compound & space group & system & theory & remark & highest-frequency Γ mode without LO–TO splitting [cm⁻¹] \\
\hline
Mg$_2$AlGa$_3$O$_8$ (magnesium aluminum gallium oxide) & R$\bar{3}$m & [11$\bar{2}$0]–[1$\bar{1}$00] shear strain: +4.5% & PBEsol & without LO-TO splitting & 693 \\
bismuth bromide & C2/m & (001) plane strained biaxially by +0.5% & r²SCAN+rVV10 & without LO-TO splitting & 166 \\
KRbCdZn$_2$Se$_4$ & Cm & cell parameters taken from KRbMgZn$_2$Se$_4$ & PBEsol & without LO-TO splitting & 237 \\
C15 ZrCo$_2$ & - & - & PBEsol & without LO-TO splitting & 311 \\